{"compound": "Sn4Cu3U3", "space_group": "I-43d, cubic", "method": "r2SCAN", "volume [Å³/atom]": 22.2}
{"compound": "Sn5Fe4ZnCu10S20", "space_group": "I-42m, tetragonal", "system": "Sn-119 Mossbauer data", "method": "r2SCAN", "mean isomer shift against CaSnO3 or SnO2 [mm/s]": 1.76}
{"compound": "C13H18N2O7", "space_group": "P1, triclinic", "method": "r²SCAN+rVV10 shifted to the HSE06 gap", "refractive index at long wavelengths": 1.63, "electronic permittivity": 2.67, "refractive index at 589 nm": 1.66, "birefringence at long wavelengths": 0.246, "birefringence at 589 nm": 0.274, "Abbe number": 37}
{"compound": "CaAgGa2", "space_group": "Cmcm", "method": "r2SCAN", "bulk modulus [GPa]": 64}
{"compound": "Sc4CO2N", "space_group": "I4/mmm, tetragonal", "method": "r2SCAN", "nearest neighbours (Sc–C) [Å]": 2.24, "nearest neighbours (Sc–N) [Å]": 2.24, "nearest neighbours (Sc–O) [Å]": 2.24}
{"compound": "C10H9NO3", "space_group": "P-1", "method": "r²SCAN + spin-orbit coupling", "valence spin splitting [meV]": 0.00, "valence spin splitting coefficient α [eV Å]": 0.00, "conduction spin splitting [meV]": 0.00, "conduction spin splitting coefficient α [eV Å]": 0.00}
{"compound": "BiSr4SbO", "space_group": "Cmcm, orthorhombic", "method": "HSE06", "calculated least direct gap [eV]": 1.64, "calculated band gap with spin-orbit coupling [eV]": 1.06, "calculated least direct gap with spin-orbit coupling [eV]": 1.24}
{"compound": "K3Si(NO3)F6", "space_group": "P63/mmc", "method": "r2SCAN", "electron density of states mass [m_e]": 5.7, "effective density of conduction states at 300 K [per cm³]": 3.4e+20, "distance to the next conduction band [eV]": 0.00, "hole mass [m_e]": 5.3, "hole density of states mass [m_e]": 7.0, "effective density of valence states at 300 K [per cm³]": 4.7e+20}
{"compound": "BiSnPd2Sr", "space_group": "P4/nmm, tetragonal", "method": "r2SCAN", "density [g/cm³]": 8.61}
{"compound": "Ru5V3", "space_group": "Pbam, orthorhombic", "method": "r2SCAN", "permittivity at 633 nm (ε1)": 15, "permittivity at 633 nm (ε2)": 52}
{"compound": "TaNi2Au", "space_group": "I-4m2", "method": "r2SCAN", "plasma frequency [eV]": 3.65, "rms Fermi velocity [×10⁵ m/s]": 3.19, "resistivity times mean free path [×10⁻¹⁶ Ω m²]": 14.2, "lowest plasma frequency [eV]": 2.04, "highest plasma frequency [eV]": 4.23, "resistivity times mean free path along best axis [×10⁻¹⁶ Ω m²]": 10.9}
{"compound": "KRbSiS3", "space_group": "C2/m, monoclinic", "method": "r²SCAN+rVV10", "electron effective mass [m_e]": 0.92}
{"compound": "C10H16O5", "space_group": "P21, monoclinic", "method": "r²SCAN + spin-orbit coupling", "valence spin splitting [meV]": 0.00, "conduction spin splitting [meV]": 0.00}
{"compound": "PuFePbO6", "space_group": "P-31c, trigonal", "method": "r²SCAN+U shifted to the HSE06 gap", "refractive index at long wavelengths": 2.50, "electronic permittivity": 6.23, "refractive index at 589 nm": 3.04, "birefringence at long wavelengths": 0.137, "birefringence at 589 nm": 0.190, "onset of direct absorption at 1 per μm [eV]": 2.12}
{"compound": "BaTlCs2Br5", "space_group": "Cmc21, orthorhombic", "method": "r²SCAN+rVV10", "electrons per atom (filled shells, Cs 5p)": 6.0, "band centre from the valence band top (filled shells, Cs 5p) [eV]": -7.60, "electrons per atom (filled shells, Tl 6s)": 2.0, "band centre from the valence band top (filled shells, Tl 6s) [eV]": -3.86, "electrons per atom (filled shells, Tl 6p)": 0.9, "electrons per atom (filled shells, Ba 5p)": 6.0}
{"compound": "Eu3WO9B", "space_group": "P63, hexagonal", "method": "r2SCAN", "hole mass (in the ab plane) [m_e]": 20, "hole mass (along c) [m_e]": 9.6}